1. La2MnO6Sn [R-3]: r2SCAN+U electron effective mass m_n* (density of states) 0.69 m₀, effective density of states for electrons at T = 300 K 1.4e+19 per cm³, gap to the next-higher conduction band in the same spin channel 0.18 eV, hole effective mass m_h* 1.5 m₀, hole DOS mass m_dh 2.9 m₀, N_V (300 K) 1.2e+20 per cm³
2. YSc4Al2 [R-3m]: r²SCAN imaginary part of the interband dielectric function at 3 eV 12, imaginary part of the interband dielectric function at 5 eV 6.0
3. Nb2TaTc3 [P4/mmm]: r²SCAN R(450 nm) 57 %, R(550 nm) 63 %, R(633 nm) 66 %, R(650 nm) 66 %
4. C5H5BrN2 [P2_1/c]: HSE calculated E_g 4.14 eV